Calculations on a (100)-oriented ordered InAs0.5Sb0.5 surface (space group Pmn21) (6.8 Å thin film) with PBE yield an E_vac − E_CBM of 4.3 eV.

Calculations on a slab cut parallel to the (10-10) plane of GeTe (ca. 7 Å thick, outermost tellurium exchanged for sulfur) with PBE yield an E_vac − E_CBM of 4.7 eV.

With PBEsol, we obtain for a (110)-oriented BSbO4 surface (space group I41/amd) (4.4 Å thin film) an E_vac − E_CBM of 6.5 eV.

Calculations on a sheet of Sb2S3 (space group P-3m1) (2 layers) with PBE+D3(BJ) yield an E_vac − E_CBM of 5.1 eV.

With revPBE, we obtain for a (11-20)-oriented ordered ZnS0.5Te0.5 surface (space group P3m1) (6.1 Å thin film) an E_vac − E_CBM of 3.1 eV.

Calculations on a (001)-oriented pyrite-type MgF2 surface (4.9 Å thin film) with r²SCAN yield an E_vac − E_CBM of 2.0 eV.

Calculations on a (11-20)-oriented Hg2ZnS2Se surface (space group P3m1) (6.2 Å thin film) with r²SCAN+D3(BJ)-ATM yield an E_vac − E_CBM of 4.5 eV.

Calculations on a (001)-oriented ScAlO3 surface (space group C2/m) (6.4 Å thin film) with PBE yield an E_vac − E_CBM of 2.3 eV.

With PBE, we obtain for a slab cut parallel to the (010) plane of CdHg2Te3 (~14 Å thick ({110} of the parent cubic lattice)) an E_vac − E_CBM of 4.2 eV.

With RPBE, we obtain for the (010) surface of monoclinic HfO2 (space group P21/c) (7.7 Å film) an E_vac − E_CBM of 1.2 eV. Measurements on HfO2 (phase not stated) find an electron affinity of 2.5 eV.

Calculations on an ultrathin sheet of ordered Sb2Se2.5S0.5 with LDA yield an E_vac − E_CBM of 4.5 eV.

Calculations on a (100)-oriented ordered AlP0.4As0.6 surface (space group Imm2) (4.0 Å thin film) with PBEsol yield an E_vac − E_CBM of 3.8 eV.

Calculations on a sheet of Ga2TeSe (space group P63mc) (1 layer) with PBE+D3(BJ) (remark: doubtful) yield an E_vac − E_CBM of 3.8 eV.

Calculations on a (0001)-oriented HfC surface (space group P63/mmc) (11.6 Å thin film) with PBEsol yield an E_vac − E_CBM of 3.8 eV.

With PBEsol, we obtain for a (0001) film of SiO2 (about 7 Å thick) an E_vac − E_CBM of 4.9 eV.

With PBE, we obtain for a (11-20)-oriented Y2ScAlN4 surface (space group R3m) (4.9 Å thin film) an E_vac − E_CBM of 2.9 eV.